DFT results

Q: What does r²SCAN + SOC give for KMgZnBr5 (potassium magnesium zinc bromide) (#15)?
A: The r2SCAN+SOC band gap is 4.09 eV.

Task: estimate the r²SCAN result for K2Sr2PuO6 (C2/m).
Answer: mean atomic volume 18.9 Å³/atom

Q: What does r²SCAN + SOC give for CaThP2 (calcium thorium phosphide) (#166)?
A: The valence-band spin splitting is 0.00 meV, the k-linear spin-splitting coefficient of the valence band is 0.00 eV Å, the conduction-band spin splitting Δc is 0.00 meV and the coefficient α of the linear-in-k spin splitting in the conduction band is 0.00 eV Å.

Q: What does r²SCAN give for Ta2RhIrSn2 (Pm)?
A: The effective mass mn* for electrons 3° away from [10−1] is 0.32 m_0 and the me* perpendicular to that axis is 0.31 m_0.

Q: What does r²SCAN+rVV10 give for GaY8Ge3Se4 (#166)?
A: The R(450 nm) is 33 %, the R(550 nm) is 33 %, the R(633 nm) is 35 % and the R(650 nm) is 36 %.

Task: estimate the r²SCAN+rVV10 result for K4La3CeTe8 (potassium lanthanum cerium telluride) (#166).
Answer: me* (∥ ab) 11 m_0

Task: estimate the r²SCAN+U shifted to the HSE06 gap result for Ni5O8 (Imm2).
Answer: index of refraction along a at a wavelength of 589 nm 3.71, n (E ∥ b, λ = 589 nm) 3.70 and nc(589 nm) 2.90

Task: estimate the HSE06 result for RbKCoO3 (P21/m).
Answer: calculated minimum direct band gap 2.30 eV

Q: What does r²SCAN give for Ca2Ag3RuO6 (C2/m)?
A: The separation of the two highest valence bands in the VBM spin channel is 0.01 eV.

Q: What does r²SCAN+U give for BaFe3P3O12 (#74)?
A: The electron effective mass along b is 16 m_0, the electron effective mass along a is 18 m_0 and the electron effective mass along the c axis is 37 m_0.

Q: What does r²SCAN+rVV10 give for Na2PuCdSb2 (sodium plutonium cadmium antimonide) (#26)?
A: The average Bader volume per Na atom is 10.7 Å^3, the average Bader volume per Pu atom is 25.7 Å^3, the average Bader volume per Cd atom is 24.3 Å^3 and the average Bader volume per Sb atom is 46.6 Å^3.

Q: What does r²SCAN+U give for orthorhombic chromium molybdate?
A: The elastic stiffness constant C11 is 71.0 GPa, the elastic stiffness constant C12 is 7.0 GPa, the elastic stiffness constant C13 is -0.7 GPa, the elastic stiffness constant C22 is 120 GPa, the elastic stiffness constant C23 is 46.6 GPa and the elastic stiffness constant C33 is 113 GPa.

Q: What does r²SCAN give for the Zr-Rh-In compound Zr12RhIn3 (#123)?
A: The shortest Zr–Rh bond length is 2.96 Å, the nearest-neighbour Zr–Zr distance is 2.96 Å and the shortest Zr–In bond length is 3.15 Å.

Q: What does r²SCAN give for the Sr-Y-Pd-In compound SrYPd4In2 (#187)?
A: The shear modulus of elasticity is 29.8 GPa, the E-modulus is 78.5 GPa, the ν is 0.32, the crystallographic density Dx is 7.95 g/cm3, the bulk modulus of elasticity is 67.9 GPa and the universal anisotropy index A^U is 0.27.

Q: What does HSE06 give for FeSeO4·H2O (#15)?
A: The calculated minimum direct band gap is 3.01 eV.

Task: estimate the r²SCAN result for Hf4GaAsN2 (P-6m2).
Answer: worst-axis resistivity scaling figure of merit ρ0 × λ 36.7 ×10⁻¹⁶ Ω m²

Q: What does r²SCAN give for Ba3In2Si2 (barium indium silicide) (#71)?
A: The imaginary dielectric function ε2 (interband only) at 3 eV is 12 and the imaginary dielectric function ε2 (interband only) at 5 eV is 5.5.

Q: What does r²SCAN give for Ni2Pd2SnSi (P4mm)?
A: The C_abs/V of a small sphere in water (400–700 nm) is 16 μm²/μm³ and the C_abs/V of a small sphere in water (700–1350 nm) is 4.4 μm²/μm³.

Q: What does r²SCAN give for calcium silicon nitride (CaSiN2) (#122)?
A: The calculated minimum direct band gap is 4.69 eV.
Experiment gives CaSiN2 (orthorhombic, Pbca) an optical gap of 4.16 eV (approximate value, diffuse reflection spectrum).

Task: estimate the r²SCAN result for the 121Sb Mössbauer parameters of Mn2PdCuSb2 (manganese palladium copper antimonide) (#160).
Answer: average Mössbauer isomer shift (IS) referenced to InSb 1.15 mm/s

Q: What does r²SCAN give for LaPt2SnSi (lanthanum platinum tin silicide) (#129)?
A: The occupation n_5s per Sn atom is 1.4, the tin 5s band centre (filled states only, Fermi level at zero) is -7.91 eV, the occupation n_5p per Sn atom is 2.7, the tin 5p band centre (filled states only, Fermi level at zero) is -3.75 eV, the occupation n_3p per Si atom is 2.8 and the silicon 3p band centre (filled states only, Fermi level at zero) is -4.03 eV.

Task: estimate the r²SCAN+rVV10 result for Cs3Hg2PaSe6 (cesium mercury protactinium selenide) (#12).
Answer: shortest Hg–Se bond length 2.50 Å, shortest Pa–Se bond length 2.65 Å and shortest Cs–Se bond length 3.45 Å

Task: estimate the r²SCAN result for the V-Mn compound V2Mn (#63).
Answer: interband ε2 averaged over 800–2500 nm 40

Q: What does r²SCAN give for the Sr-Pt-Cu compound Sr3Pt2Cu4 (#12)?
A: The density of states at the Fermi energy is 0.32 per eV per atom.

Task: estimate the r²SCAN+rVV10 result for C16H14Cl2Mo2N6O5 (#2).
Answer: EFG tensor eigenvalue Vzz for Mo -10.3 ×10²¹ V/m², η of the EFG at Mo 0.82, size of the Mo NMR quadrupolar coupling CQ 5.50 MHz, frequency of the uppermost Mo NQR line 1.50 MHz, EFG tensor eigenvalue Vzz for Cl 14.2 ×10²¹ V/m² and η of the EFG at Cl 0.18

Q: What does r²SCAN+rVV10 give for CaGa2Sb2 (calcium gallium antimonide) (#166)?
A: The size of the Ga NMR quadrupolar coupling CQ is 22.7 MHz, the frequency of the uppermost Ga NQR line is 11.4 MHz, the EFG tensor eigenvalue Vzz for Sb is -11.4 ×10²¹ V/m², the η of the EFG at Sb is 0.00, the size of the Sb NMR quadrupolar coupling CQ is 149 MHz and the frequency of the uppermost Sb NQR line is 44.8 MHz.

Task: estimate the r²SCAN+U result for manganese(II) arsenate (Mn3(AsO4)2) (#14).
Answer: Curie–Weiss temperature -38 K

Task: estimate the r²SCAN result for Li3SrCrN3 (lithium strontium chromium nitride) (#148).
Answer: me* (DOS) 6.1 m_0, effective density of states in the conduction band at 300 K 3.8e+20 cm^-3, CB1–CB2 separation within the CBM spin channel 0.05 eV, valence-band hole effective mass 2.9 m_0, hole DOS mass mdh 3.5 m_0 and effective density of states at the valence band edge at 300 K 1.6e+20 cm^-3

Task: estimate the r²SCAN+rVV10 result for C12H16FNO5 (#4).
Answer: energy above hull (E_hull) 234 meV/atom, cohesive energy Ec 4.69 eV/atom and crystallographic density Dx 1.55 g/cm3

Task: estimate the r²SCAN result for Pd14AgSb (palladium silver antimonide) (#123).
Answer: interband ε2 averaged over 800–2500 nm 57

Task: estimate the r²SCAN+rVV10 result for C8H5F3N2 (P32).
Answer: CBM effective mass 6.80 m_0

Task: estimate the r²SCAN shifted to the HSE06 gap result for KSbS2O8 (#14).
Answer: n (E ∥ b, λ = 589 nm) 1.68, index of refraction at 589 nm for light polarized 23° from the c-axis 1.71 and principal refractive index at 589 nm (24° from a) 1.75